With r²SCANh, we obtain for ordered Hg<sub>0.4</sub>Zn<sub>0.6</sub>Se<sub>0.8</sub>Te<sub>0.2</sub> (R3m) a calculated bandgap of 0.69 eV.
Calculations on V<sub>3</sub>Cu (Cmmm) (pressurized to 10 GPa) with HSEsol yield a calculated bandgap of 0.00 eV.
With HSE, we obtain for Pd<sub>3</sub>In (Pmmn) a calculated bandgap of 0.00 eV.
Calculations on Fr2KScI6 (Fm-3m) (on the lattice of Fr2KYI6) with SCAN yield a calculated bandgap of 2.72 eV.
With GW (G0W0@r²SCAN), we obtain for LaZr2NbO8 (I-4) a calculated bandgap of 5.30 eV.
Calculations on K<sub>2</sub>Na<sub>2</sub>PbO<sub>4</sub> (C2/m) with ωB97X yield a calculated bandgap of 6.70 eV.
Calculations on HfGeO<sub>4</sub> (I4<sub>1</sub>/amd) with HSE yield a calculated bandgap of 6.26 eV.
Calculations on TiHfTaGe<sub>6</sub> (P2) (pressurized to 1.5 GPa) with HSE yield a calculated bandgap of 0.00 eV.
With rev-vdW-DF2, we obtain for TaW<sub>3</sub> (Immm) (+2% (001) biaxial strain) a calculated bandgap of 0.00 eV.
With r²SCAN, we obtain for Sc<sub>2</sub>InYN<sub>4</sub> (Cmmm) a calculated bandgap of 1.16 eV.
With rVV10, we obtain for AsFCl2 (Cm) (at 3 GPa) a calculated bandgap of 2.91 eV.
With GGA-PBEsol, we obtain for Al<sub>4</sub>NPAs<sub>2</sub> (P-4m2) a calculated bandgap of 0.66 eV.
Calculations on Hf<sub>3</sub>Ni (P4/mmm) with HSE yield a calculated bandgap of 0.00 eV.
Calculations on TaCoAl (Imma) with r²SCAN yield a calculated bandgap of 0.00 eV.
With HSE, we obtain for Pb<sub>3</sub>Ge<sub>2</sub>HgTe<sub>6</sub> (C2/m) a calculated bandgap of 0.00 eV.
In the lab, CaSnO3 (orthorhombic perovskite) shows a band gap of 4.4 eV. With DD-PBE0, we obtain for CaSnO<sub>3</sub> (Cmcm) a calculated bandgap of 5.18 eV.